| compound | symmetry | system | method | remark | summed spin population Σρ(Hf) [electrons] | summed spin population Σρ(Na) [electrons] | summed spin population Σρ(O) [electrons] |
|---|---|---|---|---|---|---|---|
| monoclinic HfO2 | P21/c | Na on Hf's site, charge -2, spin 1/2, about C1 symmetry | r2SCAN on HSE06 geometries | this charge is never the stable one | -0.02 | 0.01 | 1.01 |